Within HISS, a vacancy on the Y sublattice in cubic yttrium oxide (Ia-3, #206) (Y site, CN = 6 (O), d_avg = 2.28 Å, M = 1 μB (q = 0), 0 μB (q = -1)) (remark: one charge is never the lowest (negative U); the host also self-traps holes; such values missed their lab check) is found to have a PL band width W(0 K) for hole capture by the -1 state of 0.61 eV.
Within harmonic transition-state theory on r2SCAN+rVV10//rev-vdW-DF2, F loss from RuF5* to give RuF4* and F* on the Al-terminated (100) facet of RuAl already carrying 22.3 Ru adatoms per nm² (periodic surface cell of 1.07 square nanometres) (remark: the same calculation in rev-vdW-DF2 missed its lab check on clean surfaces' barriers; the layer has a lower arrangement that the search missed; may include the slab's own magnetism; counts from the reactant's rearranged layer; the layer is metastable; may be too fast, as any rise to the separated fragments isn't counted; further bonds break past the saddle) is found to have a log₁₀ of the surface reaction probability per collision from the gas phase at 300 °C of 0.0.
Within HSE06+D3(BJ)//r2SCAN+rVV10, a lone Na adatom on the dehydroxylated, siloxane-reconstructed α-quartz SiO2(0001) surface (remark: the same calculation in r2SCAN+rVV10 missed its lab check on metal adatoms) is found to have an energy change on adsorbing an isolated atom on the surface (negative if bound) of -0.147 eV.
an N vacancy plus H close to the interface between Al2O3 and the (0001) face of GaN (1.5 Å into the GaN from its (0001) gallium-face interface with Al2O3 (interface 1)) was studied in r²SCAN (remark: one site in one model; a metastable level in HSE06; the passivant doesn't stay bonded at the defect; includes a wider rearrangement of the stack; its depth differs with its charge; the same calculation in HSE06 missed its lab check), where its E(+4/+3) − EV, with EV of GaN equals 1.84 eV.
Within r²SCAN, the recoil ejection of Si from the surface of bare Si0.5Ge0.5(100), with buckled dimers (p(2×2)) (kick along the outward normal to the Si atom, which has 2 Si-Si and 1 Si-Ge bonds to the surface and lies 0.94 Å below the highest atom, 1.22 nm² cell at 0 K) is found to have a mean length of the Si-Si bonds anchoring it to the surface, before the kick of 2.33 Å and a Si–Ge bond length to the surface before the recoil of 2.46 Å.
Within optB86b-vdW, a bilayer of GaSe-type GaInTe2 (Te-Ga-In-Te from the bottom) on GaSe-type GaInTe2 (Te-In-Ga-Te from the bottom) in AbbA CbbC stacking (stacking listed bottom to top, anions in uppercase) (remark: not checked against measurements) is found to have a VBM energy with the top-side vacuum level set to zero of -5.130 eV and an EC − E_vac,top of -4.370 eV.
Within HSE06 on r2SCAN geometries, a Ga atom (bonded to 4 O; 3.63 Å from the defect) at an O vacancy holding two H (charge 0; as two H on metals; the missing O was bonded to 1 In, 1 Ga and 2 Zn; nearest metals Zn at 1.9 Å, Zn at 2.0 Å, In at 2.2 Å, Ga at 2.3 Å and Ga at 3.6 Å) in amorphous In-Ga-Zn-O (In:Ga:Zn = 1:4:1) (remark: such values missed their lab check; a learned potential made the glass; includes a lasting rearrangement of the glass) is found to have a ⁷¹Ga quadrupole coupling constant (C_Q) of 25.6 MHz.
Within PBE0-D3(BJ)/SMD//B3LYP-D4 with no outer waters and a literature proton hydration energy, [Sn(C2O4)(H2O)2] = [Sn(C2O4)(OH)]⁻ + H2O + H⁺ in water (ligand, in any protonation state: oxalate) (remark: the same calculation in ωB97M-V/SMD missed its lab check; the method's mean absolute error on like measurements is 4.1 log units) is found to have a dissociation constant (pKa, 25 °C) of 4.3.
Within PBEsol on HSE06 geometries, the Si-Ti pair (Si_N–Ti_Si) in β-silicon nitride (charge +2, spin 3/2, on the N site with 3 Si at a mean 1.74 Å, about Cs symmetry, nucleus: Si with 4 N at 1.73 to 1.75 Å, 4.14 Å from the atom with the most spin, mean of 2 alike) (remark: the ground state is unsure; the isotropic part lacks core polarization) is found to have an isotropic part of the ²⁹Si hyperfine tensor of -8.07 MHz and an anisotropic ²⁹Si hyperfine constant b (A∥ = a + 2b) of -0.55 MHz.
Within r²SCAN, an O atom (bonded to 1 In and 2 Ga; 2.81 Å from the defect) at interstitial H (charge +1; as a hydroxyl; nearest metals Ga at 2.4 Å, In at 2.5 Å, Zn at 2.6 Å, Zn at 2.7 Å and In at 3.2 Å) in amorphous In-Ga-Zn-O (In:Ga:Zn = 2:1:3) (remark: such values missed their lab check; a learned potential made the glass; includes a lasting rearrangement of the glass) is found to have a ¹⁷O quadrupolar coupling constant C_Q of 5.07 MHz and a quadrupole asymmetry parameter η of 0.26.
The recoil ejection of NH3 from the surface of NH2/NH3 (3:1) on GaN(0001), one ligand per top Ga atom (outward momentum normal to the surface imparted to the entire NH3 moiety, attached via 1 N–Ga bond with its N lying 0.55 Å beneath the topmost atom, 1.05 nm² simulation cell, 0 K) was studied in RPBE on r2SCAN geometries (remark: not checked against measurements), where its frozen-fragment dissociation energy for loss of neutral NH3 equals 1.48 eV.
Within LAK on r2SCAN geometries, a Zn atom (bonded to 5 O; 3.26 Å from the defect) at an O vacancy with one H 2.1 Å away (charge -1; as H on metal; the missing O was bonded to 1 In, 1 Ga and 1 Zn; the metals nearest to the vacant site are Zn at 1.5 Å, Ga at 1.6 Å, In at 2.4 Å, Ga at 3.1 Å and Zn at 3.3 Å) in amorphous In-Ga-Zn-O (In:Ga:Zn = 1:3:2) (remark: such values missed their lab check; a learned potential made the glass; the structure isn't a minimum in HSE06; metals trap two of the electrons, and in HSE06 such forms are almost never as stable as charge +1) is found to have a zinc-67 quadrupolar coupling C_Q of 18.6 MHz.